First-principles data

SevenNet-0 (machine-learned potential) gives SnMgBa$_{4}$ (space group P4/mmm) a compression modulus of 17 GPa.
DFT (PBEsol) predicts that In$_{2}$AsP (space group P4/mmm) has a theoretical band gap of 0.00 eV.
r2SCAN meta-GGA predicts that AuIr$_{2}$ (space group I4/mmm) has a theoretical band gap of 0.00 eV.
DFT-LDA predicts that Rh$_{2}$MgSrGe$_{2}$ (space group P$\bar{3}$m1) has an E$_{f}$ of -0.72 eV atom⁻¹.
r2SCAN+D3(BJ) predicts that W$_{4}$S$_{5}$Se$_{3}$ (space group P3m1) (remark: without LO-TO splitting) has a highest-frequency Γ mode without LO–TO splitting of 436 1/cm.
SevenNet-l3i5 (machine-learned potential) predicts that BaAgZnAs2 (space group I-4m2) has an elastic stiffness coefficient c$_{44}$ of 16.45 GPa, a polycrystalline Poisson's ratio ν (Hill average) of 0.359, a v$_{L}$ (polycrystal) of 3.447 km/s, a polycrystalline shear wave velocity of 1.615 km/s and a Debye characteristic temperature from elastic data of 187.7 K.
DFT (PBEsol) gives SrLiP (space group P$\bar{6}$m2) (remark: doubtful) a static dielectric constant κ of 20.6.
DFT (PBEsol) predicts that PdYGe$_{2}$ (space group R$\bar{3}$m) has a density of states N(E) averaged over approximately E$_{F}$ ± 0.2 eV of 0.375 states/eV per atom, an average v$_{F}$ of 5.739 10⁵ m/s, an isotropic shear modulus μ (Hill approximation) of 36.81 GPa, a VRH Young's modulus of 98.98 GPa, an elastic stiffness coefficient c$_{11}$ of 189.8 GPa and an elastic stiffness coefficient c$_{12}$ of 93.82 GPa.